DFT results

Within r²SCAN+rVV10, ordered Sn0.1Si0.9 in P-1 is found to have an average volume per atom of 21 Å³/atom.
Within HSE06, Sr3Sc2O6 in I4/mmm is found to have a computed lowest direct bandgap of 4.05 eV and a computed band gap with SOC of 4.05 eV.